antipolar Pbca Hf0.5Zr0.5O2 (100) slab in vacuum (6 cation layers), Miller indices referred to a 10.0 × 5.2 × 5.1 Å cell, alternating Hf and Zr planes, 1 H2O adsorbed per 27 Å² cell on each surface by r2SCAN+rVV10 (remark: this method missed its lab check) -> surface energy per unit area (mean of both faces, relative to the crystal and free H2O at 0 K) 1.01 J/m2, [E(slab + n H2O) − E(bare slab) − n E(H2O)]/n -2.034 eV